DFT results

LAK with a full core hole on r2SCAN geometries gives an O atom (neighbours Ga at 1.80 Å (which has 4 O), Zn at 1.92 Å (4 O), Zn at 1.94 Å (2 O); 2.68 Å from the defect) at an O vacancy (charge 0; the missing O was bonded to 1 Ga and 2 Zn; nearest metals Zn at 1.4 Å, Zn at 1.6 Å, Ga at 1.6 Å, Zn at 3.5 Å and Ga at 3.6 Å) in amorphous InGaZnO4 of low density (5.24 g/cm³) (1 eV broadening, energy scale calibrated to ZnO's measured peak) (remark: such values missed their lab check; a learned potential made the glass) an onset of the O K-edge absorption (where the cross-section reaches 0.25 Mb) of 531.86 eV, a centroid of the O K-edge absorption (over 528 to 548 eV) of 538.44 eV, a peak energy of the O K-edge absorption (1st of 2 peaks) of 533.9 eV and a peak energy of the O K-edge absorption (2nd of 2 peaks) of 536.3 eV.